PBEsol ΔSCF on r2SCAN+rVV10 geometries predicts that a Si atom (bonded to 2 H and 2 C, and to 2 Cu of the surface) of intact adsorbed SiH2Me2 on bare Cu(111) (coverage 1.14 per nm²) (remark: its lab check passed, but had no case like this) has an EB(Si 2p3/2) (EF = 0, calibrated to one experimental line) of 100.26 eV.
r2SCAN + one-dimensional multiphonon theory with HSE06 coupling predicts that Al on Si's site next to a vacancy of O in alpha-quartz SiO2 [P3221] (net spin 1 μB at charge 0 and 0 μB at charge -1) (remark: one charge is never the lowest (negative U); such values missed their lab check badly, and real capture can be far faster) has a σn (direct multiphonon, 300 K, q = 0) of 3.1e-17 cm².
ωB97M-V//r2SCAN+rVV10 gives the etch step CH3F(g) → CH3 (on 1 S) + F (on 1 Zn) (CH3F breaking its C-F bond) on bare ZnS(110) (zinc-blende phase) (1.22 nm² slab cell) (remark: not checked against measurements) an E(TS) − E(adsorbed state) of 1.35 eV, a TS energy relative to separated reactants of 0.87 eV, a reverse reaction barrier of 1.19 eV and an effective barrier, defined as the largest rise from any state to a later state of 1.35 eV.
DD-PBE0 on HSE06 geometries gives Co on Ti's site in anatase TiO2 [I41/amd] (charge 0, spin 1/2, about C2v symmetry, nucleus: O with 1 Co at 1.92 Å and 2 Ti at 1.92 Å, 1.92 Å from the atom with the most spin) (remark: a lower, rearranged state exists) an isotropic part of the ¹⁷O hyperfine tensor of 0.45 MHz, an anisotropic part b of the ¹⁷O hyperfine interaction (A∥ = a_iso + 2b) of 2.28 MHz and a ∫(ρ↑ − ρ↓) dV over the atom's Voronoi cell of -0.017 electrons.